Computed values

Formula	Case	Method	Remark	Bader charge of Zn (ground state) [e]	Bader charge of Zn (with the core hole, counting its charge) [e]
(0001) face of wurtzite-structure ZnO after hydroxylation, carrying 5.6 OH bridges per nm²	surface Zn atom (bonded to 3 O, and to Cl of the adsorbate; 1.3 Å below the adsorbate-free surface's top heavy atom; one of 2 alike) beside reacted TaCl5 (split into Cl4Ta (on O and Zn) and Cl (on Zn)), at a coverage of 0.92/nm²	r²SCAN on r²SCAN+rVV10 geometries	the slab has an unscreened polarization field; other products may be lower	1.25	1.83